Computed values

Calculations on NiC in Cmcm with MS-B86bl yield a ΔH_f of 0.60 eV atom⁻¹.

Calculations on TiNbC in P-3m1 (2 + 2 superlattice) with PBEsol+D3(BJ)-ATM yield a ΔH_f of -0.60 eV atom⁻¹.

With DFT-PBEsol, we obtain for ordered Hf2OsAl1.5In1.5 in P-3m1, #164 (2 + 2 superlattice) a ΔH_f of -0.25 eV atom⁻¹.

Calculations on PNBr2 in Cmc21, #36 with MS1 (remark: doubtful: it includes the strain energy of another functional's geometry) yield a ΔH_f of -0.42 eV atom⁻¹.

Calculations on BaHgGe in P63/mmc, #194 with DFT-r2SCAN yield a ΔH_f of -0.62 eV atom⁻¹.

With mBEEF, we obtain for MnNi4Cu3 in P4/mmm (remark: doubtful: it includes the strain energy of another functional's geometry) a ΔH_f of -0.01 eV atom⁻¹.

With DFT-HSE06, we obtain for Ba3PtPd4Au4 in P2, #3 (2 + 2 superlattice) a ΔH_f of -0.66 eV atom⁻¹.

With DFT-r2SCAN, we obtain for ZrScCu4Ag6 in Pmn21, #31 (2 + 2 superlattice) a ΔH_f of -0.04 eV atom⁻¹.

Calculations on Sc6Ru4FeCo in Pmmm, #47 (1 + 1 superlattice) with AM05 (remark: doubtful: it includes the strain energy of another functional's geometry) yield a ΔH_f of -0.36 eV atom⁻¹.

With DFT (LDA), we obtain for TaNbWAl in P4mm, #99 (1 + 1 superlattice) (remark: doubtful: it includes the strain energy of another functional's geometry) a ΔH_f of -0.09 eV atom⁻¹.

With DFT-r2SCAN, we obtain for K2CAs2 in C2/m, #12 a ΔH_f of -0.13 eV atom⁻¹.

Calculations on ScCo2Ga2 in I4/mmm, #139 with DFT-PBEsol yield a ΔH_f of -0.36 eV atom⁻¹.

Calculations on ordered LiTa0.5Nb0.5O2 in P-6m2, #187 (3 + 3 superlattice) with DFT-PBEsol yield a ΔH_f of -2.51 eV atom⁻¹.

With SevenNet-l3i5 (machine-learned potential), we obtain for GeZrO3 in R3m a ΔH_f of -2.37 eV atom⁻¹.

With SevenNet-0 (machine-learned potential), we obtain for TaCoCu2 in Pmmn (remark: doubtful: it relaxed to a cell whose proportions differ from the given one's by over 8%) a ΔH_f of -0.03 eV atom⁻¹.

With PET-OMAD-S (machine-learned potential), we obtain for Ru3AsP in P3m1, #156 (3 + 3 superlattice) a ΔH_f of -0.27 eV atom⁻¹.